[LAK on r2SCAN geometries] MgZnO2 (Pmc21) with Zr on 3.12% of the Mg sites (6.6×10²⁰ cm⁻³), ordered alloy, periodic array of neutral dopants, at the undoped r2SCAN lattice, no spin-orbit coupling (remark: the same calculation in HSE06 missed its lab check): optical effective mass along a (undoped host with as many electrons in rigid bands) = 0.496 m_e, optical effective mass along b (undoped host with as many electrons in rigid bands) = 0.514 m_e, optical effective mass along c (undoped host with as many electrons in rigid bands) = 0.505 m_e